Calculated properties

Q: What does harmonic transition-state theory on rev-vdW-DF2 give for the reaction cyclo[CH2CH2CHCHCH]* → CpH* + H* on Si-terminated hexagonal MoSi2(10-11) (remark: this method missed its lab check on barriers)?
A: The log₁₀ of the forward rate constant kf (s⁻¹) at 200 °C is 5.4, the log₁₀ of the forward rate constant kf (s⁻¹) at 300 °C is 6.9, the log₁₀ of the forward rate constant kf (s⁻¹) at 400 °C is 8.0 and the lg(k_rev/s⁻¹) at 300 °C, site-normalised, unit coverages is 4.4.

Task: estimate the harmonic transition-state theory on r2SCAN+rVV10//rev-vdW-DF2 result for the reaction cyclo[CH2CH2CH2CHCH2CH2CHCH]* → cod* + H* on Rh(111) (cod: 1,5-cyclooctadiene) (remark: the same calculation in rev-vdW-DF2 missed its lab check on barriers; the slab's lower magnetic state isn't used).
Answer: log₁₀ of the forward rate constant kf (s⁻¹) at 200 °C 8.8, log₁₀ of the forward rate constant kf (s⁻¹) at 300 °C 9.6, log₁₀ of the forward rate constant kf (s⁻¹) at 400 °C 10.1 and lg(k_rev/s⁻¹) at 300 °C, site-normalised, unit coverages 4.8

Q: What does harmonic transition-state theory on RPBE//rev-vdW-DF2 give for *CH2NC(CH3)NC → *CHNC(CH3)NC + *H over Ir(111)?
A: The log₁₀ of the forward rate constant kf (s⁻¹) at 200 °C is 8.5, the log₁₀ of the forward rate constant kf (s⁻¹) at 300 °C is 9.4, the log₁₀ of the forward rate constant kf (s⁻¹) at 400 °C is 10.0 and the lg(k_rev/s⁻¹) at 300 °C, site-normalised, unit coverages is 7.1.

Task: estimate the harmonic transition-state theory on optB88-vdW//rev-vdW-DF2 result for the reaction cyclo[CH2CH2CHCHCH]* → CpH* + H* on Ni/Si-terminated NiSi(010) (axes b < a < c) (remark: the same calculation in rev-vdW-DF2 missed its lab check on barriers).
Answer: log₁₀ of the forward rate constant kf (s⁻¹) at 200 °C 9.1, log₁₀ of the forward rate constant kf (s⁻¹) at 300 °C 9.8, log₁₀ of the forward rate constant kf (s⁻¹) at 400 °C 10.3 and lg(k_rev/s⁻¹) at 300 °C, site-normalised, unit coverages 5.9